* TiN (100), bare, dicarbonyl(methylcyclopentadienyl)(nitrosyl)molybdenum adsorbed on a full inhibitor layer of butanethiol (bound by BuSH → C4H9S* + ½ H2; 5.6 per nm²), lateral cell area: 1.78 nm²: transition-state theory on optB88-vdW//r2SCAN+rVV10 (remark: not checked against measurements; the reference layer relaxed to a lower form; with estimated vibrations) log10 of the rate constant of molecular desorption in s⁻¹ (150 °C) 12.2
* amorphous SiO2 with 4.1 OH/nm², MoO2Cl2 adsorbed on a full inhibitor layer of (dimethylamino)dimethyl(3,3,3-trifluoropropyl)silane (bound by SiMe2(C2H4CF3)(NMe2) + H* → SiC5H10F3* + C2H7N; 2.1 per nm²), lateral cell area: 1.45 nm²: transition-state theory on HSE06-D3(BJ)//r2SCAN+rVV10 (remark: not checked against measurements; one patch of a glass that a learned potential made; the slab has a lower form; with estimated vibrations) log10 of the rate constant of molecular desorption in s⁻¹ (250 °C) 12.5